DFT results

Si$_{3}$CSn$_{2}$ in P3m1
functional: DFT-LDA
heat of formation: 0.64 eV per atom